Simulation summary

- olivine LiMnAsO4: r²SCAN+U density 4.10 g/cm³, energy above competing phases -5 meV/atom
- Au3 Pb1 Pd6 (P2_1/m): DFT-r2SCAN density 14.43 g/cm³, energy above competing phases 35 meV/atom, cohesive energy 3.93 eV/atom, states at Fermi level 0.39 per eV per atom
- Ag1 Mn4 Ti5 (P4/mmm): DFT-r2SCAN density 6.57 g/cm³, energy above competing phases 12 meV/atom, cohesive energy 4.02 eV/atom, states at Fermi level 0.74 per eV per atom
- Bi2 Pd3 S2 (I2_13): DFT-r2SCAN density 9.02 g/cm³, energy above competing phases -2 meV/atom, cohesive energy 3.64 eV/atom, states at Fermi level 0.22 per eV per atom
- Ag2 Ge1 In2 S6 (Cc): DFT-r2SCAN density 4.54 g/cm³, energy above competing phases 1 meV/atom, cohesive energy 3.44 eV/atom; vs observed: density = 4.6604 g/cm³ (monoclinic, calculated from X-ray cell, X-ray diffraction)
- C14 Laves phase TiFe2: DFT-r2SCAN density 6.64 g/cm³, energy above competing phases 7 meV/atom, cohesive energy 4.88 eV/atom, states at Fermi level 0.51 per eV per atom
- TlAgTiTe3 (P21/m): r²SCAN+rVV10 density 7.36 g/cm³, energy above competing phases 6 meV/atom, cohesive energy 3.52 eV/atom
- Ca8La8Mn7Fe8TiO48 (P1): r²SCAN+U density 5.62 g/cm³, energy above competing phases 2 meV/atom
- Ce2PdGa7 (P4mm): DFT-r2SCAN density 7.35 g/cm³, energy above competing phases -1 meV/atom, cohesive energy 3.85 eV/atom, states at Fermi level 0.30 per eV per atom
- Be36 C35 N72 Si1 (I-42m): DFT-r2SCAN density 2.15 g/cm³, energy above competing phases 95 meV/atom, cohesive energy 5.74 eV/atom
- ordered Hf0.75Zr0.25O2 (P-1): DFT-r2SCAN density 9.03 g/cm³, energy above competing phases 1 meV/atom, cohesive energy 7.77 eV/atom
- Cu1 Rh3 Sc4 (P4/mmm): DFT-r2SCAN density 6.87 g/cm³, energy above competing phases 5 meV/atom, cohesive energy 5.41 eV/atom, states at Fermi level 0.39 per eV per atom